When Sn₃Cu₂AgS₈ (space group R-3m, rhombohedral) is calculated with LDA, the density of states within about 0.4 eV of the Fermi energy is 0.331 states/eV per atom. We ran rMS-RPBEl on CaCo₃CuB (space group P6/mmm, hexagonal) and found that its density of states within about 0.4 eV of the Fermi energy is 0.725 states/eV per atom, its spin polarization near the Fermi level is -52.68 % and its maximum spin magnetic moment on a single atom is 1.008 Bohr magnetons. We ran r²SCAN on Lu2Co3NiSi4 (space group I212121) and found that its density of states within about 0.4 eV of the Fermi energy is 0.580 states/eV per atom and its energy relative to the ordered C222 structure is 2.421 meV per atom. When V₂Pt₂S₆TeSe (space group P1, triclinic) (spins alternating (001) planes) is calculated with r²SCAN, the density of states within about 0.4 eV of the Fermi energy is 0.277 states/eV per atom and the maximum spin magnetic moment on a single atom is 0.954 Bohr magnetons. When TaSiC₂ (space group P3m1, trigonal) (+0.8% biaxial strain in the (0001) plane) is calculated with r²SCAN, the density of states within about 0.4 eV of the Fermi energy is 0.296 states/eV per atom, the elastic strain energy is 2.045 meV per atom and the half-trace of the in-plane stress tensor (compression negative) is 3.356 GPa. We ran r²SCAN on Sr₃Ga₂Se₆ (space group I4/mmm, tetragonal) and found that its density of states within about 0.4 eV of the Fermi energy is 0.193 states/eV per atom. We ran MGGAC on VSn₄S₄Se₆ (space group P3m1, trigonal) and found that its density of states within about 0.4 eV of the Fermi energy is 0.182 states/eV per atom, its spin polarization near the Fermi level is 76.33 % and its maximum spin magnetic moment on a single atom is 1.561 Bohr magnetons. When ZrTaMo₂S₈ (space group Pmm2, orthorhombic) (-1% biaxial strain in the (010) plane) is calculated with r2SCAN+rVV10, the density of states within about 0.4 eV of the Fermi energy is 0.460 states/eV per atom, the elastic strain energy is 3.307 meV per atom and the half-trace of the in-plane stress tensor (compression negative) is -2.564 GPa. We ran BEEF-vdW on Ba3Ta2O3S4 (space group P63) and found that its density of states within about 0.4 eV of the Fermi energy is 0.302 states/eV per atom. We ran r2SCAN+rVV10 on Mg₄Co₈Al₃Si (space group Pm-3m, cubic) (on the lattice of Mg4Rh8Al3Si) (remark: doubtful) and found that its density of states within about 0.4 eV of the Fermi energy is 0.588 states/eV per atom. We ran HSEsol on CdMnSi (space group P4/nmm, tetragonal) and found that its density of states within about 0.4 eV of the Fermi energy is 0.277 states/eV per atom and its maximum spin magnetic moment on a single atom is 4.110 Bohr magnetons. When elemental tin (space group Cmcm, orthorhombic) is calculated with optB88-vdW, the density of states within about 0.4 eV of the Fermi energy is 0.490 states/eV per atom. When Ti₂FeIr₂CuGa₂ (space group I-4, tetragonal) is calculated with BLYP, the density of states within about 0.4 eV of the Fermi energy is 0.409 states/eV per atom. When AgAu₇CuSn₂ (space group Cm, monoclinic) (-2.25% uniaxial strain along [100]) is calculated with HSE, the density of states within about 0.4 eV of the Fermi energy is 0.268 states/eV per atom, the elastic strain energy is 0.789 meV per atom and the axial stress under uniaxial loading (tensile positive) is -0.700 GPa. When Ba2CoPtN (space group P4/mmm) is calculated with r²SCAN, the density of states within about 0.4 eV of the Fermi energy is 0.338 states/eV per atom and the maximum spin magnetic moment on a single atom is 1.453 Bohr magnetons. When V₄S₂Te₃Se₃ (space group Pm, monoclinic) is calculated with rVV10, the density of states within about 0.4 eV of the Fermi energy is 0.528 states/eV per atom, the spin polarization near the Fermi level is -28.64 % and the maximum spin magnetic moment on a single atom is 0.872 Bohr magnetons. When In₈Ge₃ (space group C2/m, monoclinic) (+2.4% biaxial strain in the (001) plane) is calculated with vdW-DF-C09 (remark: doubtful), the density of states within about 0.4 eV of the Fermi energy is 0.451 states/eV per atom. When MgNb₂Pt₉ (space group P4/mmm, tetragonal) is calculated with r²SCAN, the density of states within about 0.4 eV of the Fermi energy is 0.479 states/eV per atom. When Fe3N2 (space group I4/mmm) (no spin) is calculated with PBEsol+SOC, the density of states within about 0.4 eV of the Fermi energy is 1.589 states/eV per atom. When Ta₃MoSe₆Te₂ (space group Pmm2, orthorhombic) is calculated with r2SCAN+rVV10, the density of states within about 0.4 eV of the Fermi energy is 0.571 states/eV per atom. We ran vdW-DF2 on Mg₂Y₂Rh₄SnSi₃ (space group P-1, triclinic) (P-1 order with 42% unlike pairs) and found that its density of states within about 0.4 eV of the Fermi energy is 0.463 states/eV per atom. We ran HSE on ordered Sn₀.₃₇₅Si₀.₆₂₅C (space group P3m1, trigonal) (at 1.5 GPa) and found that its density of states within about 0.4 eV of the Fermi energy is 0.134 states/eV per atom. We ran WC on WMo₃P₆Sb₂ (space group Cm, monoclinic) and found that its density of states within about 0.4 eV of the Fermi energy is 0.224 states/eV per atom. When Sr₆FeCoC₈ (space group P-1, triclinic) is calculated with GGA-PBEsol, the density of states within about 0.4 eV of the Fermi energy is 0.393 states/eV per atom, the spin polarization near the Fermi level is -26.67 % and the maximum spin magnetic moment on a single atom is 1.033 Bohr magnetons. When In2Ga5Bi7 (space group R3m) is calculated with MS0, the density of states within about 0.4 eV of the Fermi energy is 0.145 states/eV per atom. We ran GGA-PBEsol on CuCoSnSe4 (space group Imma) (on the lattice of CuCoSnS4) and found that its density of states within about 0.4 eV of the Fermi energy is 0.304 states/eV per atom, its G_Hill is 30.10 GPa, its Young's modulus E in the Hill approximation is 85.15 GPa, its Poisson's ratio from the Hill-averaged bulk and shear moduli is 0.414, its longitudinal acoustic velocity (polycrystalline average) is 5.195 km/s and its aggregate shear-wave velocity VS is 1.988 km/s. We ran r2SCAN-L on Pd₃InSn₂ (space group P6₃/mmc, hexagonal) and found that its density of states within about 0.4 eV of the Fermi energy is 0.516 states/eV per atom. We ran HSE on HfZr₂VN₄ (space group C2, monoclinic) and found that its density of states within about 0.4 eV of the Fermi energy is 0.198 states/eV per atom, its spin polarization near the Fermi level is -12.77 % and its maximum spin magnetic moment on a single atom is 2.042 Bohr magnetons. When Cd3Ag2Zn2P4 (space group P-3m1) is calculated with v2-sregTM, the density of states within about 0.4 eV of the Fermi energy is 0.224 states/eV per atom. We ran MVS on W₂S (space group C2/m, monoclinic) (on the lattice of W2Se) and found that its density of states within about 0.4 eV of the Fermi energy is 0.502 states/eV per atom. We ran TASK on Ni₄AgPdSn₈ (space group C2/m, monoclinic) (-3% biaxial strain in the (001) plane) and found that its density of states within about 0.4 eV of the Fermi energy is 0.306 states/eV per atom. We ran PBEsol+SOC on TaCo₆Ti₅ (space group Cmmm, orthorhombic) and found that its density of states within about 0.4 eV of the Fermi energy is 1.221 states/eV per atom, its maximum spin magnetic moment on a single atom is 0.715 Bohr magnetons and its maximum absolute m_orb over all atomic sites is 0.041 Bohr magnetons.